Simulation summary

TPSSh run on K3SbO4 (space group P-43n) finished: computed minimum vertical band gap = 4.080 eV
GFN1-xTB (tight binding) run on NbW6 (space group C2/m) finished: volume = 16.8 Å^3/atom
PBEsol run on Pb2MgZnSe4 (space group Pm) finished: reciprocal of the direction-averaged inverse hole effective mass = 0.589 m_e
MACE-MPA-0 (machine-learned potential) run on Hf2Cr2AlC3 (space group P63/mmc) finished: modulus of rigidity (Hill average) = 124.1 GPa, Young's modulus E in the Hill approximation = 303.2 GPa, elastic constant C11 = 397.8 GPa, elastic constant C12 = 119.8 GPa, elastic constant C13 = 117.7 GPa, elastic constant C33 = 207.3 GPa
WC run on Mg5HgS4Se2 (space group P3m1) finished: volume = 24.7 Å^3/atom
HSE06 run on YCuPb (space group P63/mmc) finished: volume = 22.8 Å^3/atom
PBEsol+SOC run on Fe3In (space group Fm-3m) finished: net magnetic moment μ = 1.68 μB per atom
MACE-MPA-0 (machine-learned potential) run on ThCr2Ge2 (space group I4/mmm) finished: enthalpy of formation = -0.29 eV per atom
MACE-MPA-0 (machine-learned potential) run on LiNa2AgO2 (space group I4/mmm) finished: compression modulus = 40 GPa
HSE06+D3(BJ) run on C4Te6 (space group P21/c) finished: computed band gap = 0.84 eV
SCAN+rVV10 run on Mg2Ni10As3P (space group C2), -1.5% biaxial strain parallel to (010) finished: electronic DOS in a window of about ±0.4 eV centered on the Fermi energy = 0.582 states/eV per atom
HSE06 run on HfSn2PtSe8 (space group P3m1) finished: computed band gap = 0.64 eV
PET-OMat-S (machine-learned potential) run on Al4N2AsSb (space group P3m1), at 5 GPa finished: volume = 15.3 Å^3/atom
MACE-MPA-0 (machine-learned potential) run on Zn2V2Se3S3 (space group Pm) (remark: without LO-TO splitting) finished: highest Γ-point phonon frequency = 334 cm⁻¹
B3LYP run on HgSe (space group R3m) (remark: doubtful: the k-mesh, or the interpolation on it, may be too coarse) finished: computed band gap = 0.37 eV; vs lab value: HgSe (F-43m): band gap = 0.0 eV (zero-gap material)
r²SCANh run on Ba2TlSbO6 (space group Fm-3m), -4.5% biaxial strain in the (001) plane finished: computed band gap = 1.55 eV
PBEsol run on MnFe3Al2 (space group Cmmm), under an applied pressure of 8 GPa finished: net magnetic moment μ = 0.26 μB per atom
PBEsol run on CoCu (space group P-3m1), under an applied pressure of 10 GPa finished: electronic DOS in a window of about ±0.2 eV centered on the Fermi energy = 0.732 states/eV per atom, spin polarization ratio near the Fermi energy = -55.10 %, maximum site-projected spin moment = 1.586 μ_B, E_MAE (easy axis > 0) = 0.024 meV/atom, magnetocrystalline anisotropy energy per unit volume (positive values favor an easy axis) = 0.371 MJ/m³, orbital moment m_orb of the most strongly magnetic element = 0.066 μ_B
EAM (force field) run on CoCu7 (space group P-6m2) finished: compression modulus = 139 GPa
r²SCAN+rVV10 run on ZrMo2Se2Te4 (space group P3m1) finished: volume = 26.3 Å^3/atom
LDA run on C16Co2F24Se8 (space group P-1), same cell size and shape as C16Co2F24S8 finished: maximum site-projected spin moment = 0.001 μ_B
HSE06 run on MgMnZn (space group P4/nmm) finished: computed band gap = 0.00 eV
SevenNet-0 (machine-learned potential) run on Cu2PbSeTe2 (space group Cmc21) finished: lowest zone-centre optic mode frequency (negative when imaginary) = 15.99 cm⁻¹
LDA+U run on BaAl2ZrO6 (space group R-3) finished: electron effective mass m* = 0.59 m_e